r2SCAN gives Th3P4-type Nd3S4 (remark: 4f moments left out) a net spin moment of 0.0 μB/atom. r2SCAN+rVV10 gives tetragonal AcVO4 (space group #141) a net spin moment of 0.0 μB/atom. r2SCAN predicts that Zr3GaC2 (space group P63/mmc) has a net spin moment of 0.0 μB/atom. r2SCAN gives Fe5Al4 (space group I4/mmm) a net spin moment of 1.4 μB/atom.